Formula  Space group  Case  Method  Remark  Result
amorphous oxide with a metal composition of In:Ga:Zn = 1:2:1  -  Ga atom (with a share of the trapped electrons; neighbours O at 1.89, 1.95 and 1.96 Å; nearest metal Ga at 2.49 Å; 2.61 Å from the defect) at interstitial H (charge -1; as a hydroxyl; nearest metals Zn at 2.3 Å, Ga at 2.6 Å, In at 2.7 Å, In at 2.7 Å and In at 2.8 Å)  LAK ΔSCF on r2SCAN geometries  not checked against measurements; a learned potential made the glass; metals trap two of the electrons, and in HSE06 such forms are almost never as stable as charge +1; includes a lasting rearrangement of the glass; without the cell's charged background, about 0.2 eV higher per unit of positive charge  Ga 2p XPS binding energy shift vs. the mean over Ga atoms in the defect-free film 0.03 eV
Ga vacancy near the Al2O3/GaN(0001) interface  -  at a depth of 3.4 Å in GaN, measured from interface 1 between its Ga face (0001) and Al2O3  TASK  one site in one model; shallow levels aren't counted; the defect moves or rebonds away from this site; includes a wider rearrangement of the stack  equilibrium trap charge state with the Fermi level at E_v of GaN 3 e; stable charge q at the GaN conduction-band edge Fermi level position -3 e
WC  P-6m2  Sn migration by the vacancy mechanism, on W's site, paired with a vacancy of W  PBEsol on r2SCAN geometries  the same calculation in r2SCAN missed its lab check  activation energy for diffusion with a frozen-in vacancy concentration 3.35 eV
amorphous SiO2 with 1.4 free OH per nm²  -  etch step (*O)SiF3 + HF(g) + HF(g) → *OH + HF(g) + SiF4(g) (HF breaking the last Si-O back bond, with a second HF as the proton's relay; once the site has reacted with 2 HF), at the Si that starts bonded to F at 1.56, F at 1.57, F at 1.58 and O at 1.59 Å, whose 1.59 Å bond breaks, 1.45 nm² cell  RPBE//r2SCAN+rVV10  r2SCAN+rVV10 missed its lab check on barriers; a higher saddle may lie on the way; one patch of a glass that a learned potential made; one site of one small amorphous model; the surface is metastable, as it has a lower form  activation barrier relative to the adsorbed reactants 1.42 eV; ΔE_TS vs. isolated reactants 0.72 eV; backward barrier from the surface-bound products 0.95 eV; overall E_a (max. rise from any state to a later one, incl. desorption) 1.42 eV
an intermediate of the gas-phase ligand exchange MoOF4 + Al(C2H5)3 → MoO(C2H5)F3 + Al(C2H5)2F  -  singlet, with both the old and the new bonds  ωB97M-V//ωB97X-D3(BJ) (ωB97X-V for some structures)  not checked against measurements  H_rel (298 K, separated reactants as zero) -68.5 kJ mol⁻¹
O_i near the a-Al2O3/a-SiO2 interface  -  5.5 Å from interface 2 in a-Al2O3, bonded to 1 O for q = +2 and to 2 Al for q = -2  HISS  one site in one model; includes a wider rearrangement of the stack; the defect moves or rebonds away from this site; not converged with the cell's size; its depth differs with its charge; the same calculation in HSE06 missed its lab check  effective U for charge state 0 1.23 eV; effective U for charge state -1 -0.97 eV
a-Ga-Zn-O (cation ratio Ga:Zn = 1:5)  -  O atom (bonded to 4 Zn; 3.48 Å from the defect) at interstitial H (charge -1; as a hydroxyl; nearest metals Zn at 2.5 Å, Zn at 2.5 Å, Zn at 2.6 Å, Zn at 2.6 Å and Zn at 2.9 Å)  LAK on r2SCAN geometries  such values missed their lab check; a learned potential made the glass; it may ionize in a larger cell; metals trap two of the electrons, and in HSE06 such forms are almost never as stable as charge +1; includes a lasting rearrangement of the glass  ¹⁷O quadrupole coupling constant (C_Q) -3.09 MHz
Na at an Mo site in a-Mo2C  -  unweighted average over sites  r2SCAN  not checked against measurements; a learned potential made the glass; only 1 site gave a value; sites were chosen for an easy hop of the host's atom  binding energy with an adjacent molybdenum vacancy, positive when binding is favorable 0.34 eV; migration barrier into a neighboring Mo vacancy 0.16 eV; vacancy-hop activation energy relative to Mo self-diffusion (migration barrier difference minus binding energy) -0.93 eV
gaseous SiMeBr2  -  name: dibromo(methyl)silicon  binary-encounter-Bethe (BEB) theory on G0W0 levels//ωB97X-D3(BJ)  this method missed its lab check  peak total electron-impact ionisation cross-section 15.2 Å²
SiH3SiH2SiH2 on Ni/Si-terminated NiSi(111) in the presence of preadsorbed CO (8.6 × 10¹⁴ cm⁻²)  -  slab cell with a surface area of 1.16 nm²  RPBE//rev-vdW-DF2  the same calculation in rev-vdW-DF2 missed its lab check on clean surfaces; the surface itself rearranges; the layer rearranges into a higher form than its reference, and a lower one may exist  E_f (vs. SiH4(g), H2(g)) 0.57 eV; ΔE_ads relative to the clean surface (positive = weaker adsorption) 0.68 eV
decomposition of adsorbed Mo(cyclo[CCHCHCHCH]) to an adsorbed molybdenum atom and adsorbed cyclo[CCHCHCHCH] on the silicon-terminated (110) surface of Mo5Si3  -  -  rev-vdW-DF2  this method missed its lab check; a much lower path may exist; DFT didn't follow the whole path  activation energy from the adsorbed reactant 2.64 eV
bare Pt(111) surface  -  F atom (bonded to Pt of the surface) of the adsorbed product of the step MoF6 → MoF5* + F*, adsorption density 0.94 nm⁻²  r2SCAN ΔSCF on r2SCAN+rVV10 geometries  its lab check passed, but had no case like this; the program warned about the relaxation's electronic state; the product may have lower forms  F 1s binding energy (referenced to the Fermi level, calibrated to one measured line) 681.30 eV
beta-Si3N4  P63/m  Cd on Si's site, charge -2, no free-carrier scattering, 1e20 defects/cm³  HSE06 (partly with r2SCAN force constants) + T-matrix and Boltzmann transport  the same calculation in r2SCAN missed its lab check on dopants that give free carriers; the defect's scattering is probably a little low; this method makes the pure crystal's conductivity far too high  κ_lat perpendicular to c at 300 K 43.1 W m-1 K-1; κ_ph(300 K) along c 76.4 W m-1 K-1
amorphous Ga-Zn oxide (Ga:Zn = 2:1)  -  Ga atom (bonded to 4 O; 3.31 Å from the defect) at an O vacancy (charge 0; the missing O was bonded to 2 Ga and 1 Zn; nearest metals Ga at 1.5 Å, Ga at 1.6 Å, Zn at 3.3 Å, Ga at 3.3 Å and Ga at 3.5 Å)  r2SCAN  not checked against measurements; a learned potential made the glass; with the core hole its sign may differ  initial-state Ga 1s binding energy relative to the average for gallium in the defect-free film -0.47 eV; initial-state ΔBE(Ga 1s) vs. the same atom without the defect -0.07 eV
Cl2 on bare h-La2O3(0001)  -  molecular adsorbate, areal density 0.83 nm⁻²  r2SCAN+rVV10  partly dissociated, with a bond stretched by over 18%  adsorbate net charge from Bader analysis -0.54 e; adsorption-induced change in vacuum level, ΔE_vac 0.82 eV
amorphous In-Ga-Zn oxide (In:Ga:Zn = 5:1:6)  -  O atom (bonded to 1 In, 1 Ga and 2 Zn at 1.83 to 2.35 Å), defect-free, quenched sample 5  r2SCAN with semicore states  such values missed their lab check; a learned potential made the glass  ¹⁷O quadrupole coupling constant (C_Q) -3.08 MHz
the reaction WBr5* → WBr4* + Br* on Si-terminated tetragonal WSi2(112) precovered with 6.4 Cl per nm²  -  1.24 nm² cell  rev-vdW-DF2  this method missed its lab check on clean surfaces' barriers; the layer has a lower arrangement that the search missed; the surface itself rearranges; the layer rearranges into a higher form than its reference, and a lower one may exist; may include a further rebuilding of the surface; any barrier to entering the layer is left out  transition-state energy referenced to the vapour-phase reactant -0.50 eV
Ho-substituted polar orthorhombic Hf0.5Zr0.5O2 with Ho on 18.8% of cation sites and 4.69% of the O sites vacant to compensate it  -  mechanically free, single Hf13Zr13Ho6O61 SQS, monodomain, long axis as 1, polarization as 3, sign of P taken from the fluorite reference  r2SCAN+rVV10  not checked against measurements; the polar phase is strongly distorted; a more distorted form of the stress-free polar phase is lower  elastic constant C44 49 GPa; elastic constant C55 66 GPa; elastic constant C66 79 GPa
Al(CH3)2F* → Al(CH3)F* + CH3* on Al/Co-terminated CoAl(110)  -  -  RPBE//rev-vdW-DF2  this method puts whole depositions too far uphill  energy of reaction with all species adsorbed separately -0.60 eV
an extra C atom in amorphous Ti42Si8N50  -  in one cell, at the most stable site, with nearby atoms Si 1.92, Si 1.96, Ti 2.25, Ti 2.25, Ti 2.32, Ti 2.36 Å away, without zero-point energy  PBEsol on rescaled r2SCAN geometries  not checked against measurements; a most stable site has a host atom moved to another place, and a lower one may have been missed; a learned potential made the glass  E_sol per atom at the most stable site, diamond reference -0.20 eV
platinum cluster (n = 5) on a bare RuO2(110) substrate  -  lowest-energy geometry found, no chemical reaction with the support  r2SCAN+rVV10  this method missed its lab check; the slab's magnetism may be an artefact  island binding energy per atom with respect to well-separated adatoms (> 0 if bound) 1.39 eV; E_(N−1) + E_1 − E_N (adsorbed clusters and isolated adatom) 2.27 eV; energy per atom relative to the bulk metal 1.26 eV; energy released per atom on forming the adsorbed cluster from free gas-phase atoms (positive if exothermic) 4.85 eV; splitting energy into 3-atom + 2-atom adsorbed clusters 2.84 eV
N on Si's site with added H near the interface of nitrided SiO2 on 4H-SiC(11-20)  -  depth 2.3 Å in 4H-SiC, interface 1  HSE06  one site in one model; includes a wider rearrangement of the stack; the passivant doesn't stay bonded at the defect; its depth differs with its charge; not checked against measurements  dissociation energy for release of a free H atom, defect charge q = +1 in both initial and final states 2.07 eV; BE vs. free H atom (E_F at 4H-SiC VB edge, positive = bound) 3.39 eV
O dangling bond backed by a single Al near the interface of amorphous Al2O3 deposited on monolayer MoS2  -  0.9 Å into the amorphous Al2O3 from interface 2, total charge 0, reaction: O-H → bare O + H on a nearby anion  HISS  one path at one site in one model; a route with other bond changes is lower; not checked against measurements  forward barrier height 3.85 eV
amorphous oxide with a metal composition of In:Ga:Zn = 10:1:1  -  O atom (of a hydroxyl; neighbours In at 2.14 Å (which has 5 O), In at 2.17 Å (6 O); H at 0.966 Å; 0.97 Å from the defect) at interstitial H (charge +1; as a hydroxyl; nearest metals In at 2.8 Å, Zn at 2.8 Å, In at 2.9 Å, Ga at 3.4 Å and In at 3.7 Å), 1 eV smearing, energy calibration from the experimental ZnO peak position  r2SCAN with half a core hole  such values missed their lab check; a learned potential made the glass; includes a lasting rearrangement of the glass  O K-edge absorption onset at a cross section of 0.25 Mb 533.33 eV; O K-edge absorption centroid position in the 528–548 eV window 539.67 eV; energy of the 1st of 4 peaks in the oxygen K-edge X-ray absorption spectrum 535.8 eV; energy position of oxygen K-edge XANES peak 2 of 4 537.6 eV; E_peak (O K-edge absorption, peak 3 of 4) 539.4 eV; energy of the 4th of 4 peaks in the oxygen K-edge X-ray absorption spectrum 543.6 eV